Simulation summary

Crystal  Case  Method  Remark  Result
interstitial In near the a-HfO₂/a-In₃GaZn₂O₈ interface  2.3 Å into the amorphous In3GaZn2O8 from interface 1, bonded to 5 O at charge +3, bonded to 1 In + 4 O at charge +1  HISS  one site in one model; the glass itself may hold the carrier; includes a wider rearrangement of the stack; the same calculation in HSE06 missed its lab check  transition level above valence band of amorphous In3GaZn2O8 (+3/+1) 2.96 eV
substitutional Al on an In site near the amorphous Al₂O₃/amorphous In₃GaZn₂O₈ interface  2.3 Å from interface 1 in a-In₃GaZn₂O₈, coordinated by 5 O  DFT (r2SCAN)  one site in one model; a metastable level in HSE06; the glass itself may hold the carrier; involves a charge at which the stack's own anions bond to each other; the same calculation in HSE06 missed its lab check  transition level above valence band of amorphous In3GaZn2O8 (+2/+1) 0.00 eV